First-principles data

Formula & Case & Theory & Remark & Result \\
\hline
aqueous cleavage of the Ga-O bond of Ga(OH)2(H2O)-OZn(OH)(H2O)2 (a cluster model of an oxide of In, Ga, Zn or Sn, such as IGZO or ITO) by oxalic acid & 3 additional explicit H₂O, etchant at 1 mol L⁻¹, path starting with binding of the new group at the metal center & PBE0-D3(BJ)/SMD//B3LYP-D4 & this method missed its lab check; no saddle was found, so a constrained structure stands in for it; in ωB97M-V/SMD it lies below a neighboring minimum, so is no barrier from that side; includes the metal's uptake of water; the metal may hold too few waters; forms with a further bridge, which can be much lower, were left out & Gibbs energy of the second transition state relative to the separated reactants (Ga-O forms, 25 °C) -55.0 kJ/mol \\
aqueous cleavage of the Si-Sb bond of Si(OH)3-SbH2 (a cluster model of antimony-doped silicon) by F⁻ & 3 extra explicit H2O, [etchant] = 1 M, associative pathway & PBE0-D3(BJ)/SMD//B3LYP-D4 & this method missed its lab check; no saddle was found, so a constrained structure stands in for it & Gibbs energy of the second transition state relative to the separated reactants (Si-Sb breaks, 25 °C) 21.0 kJ/mol \\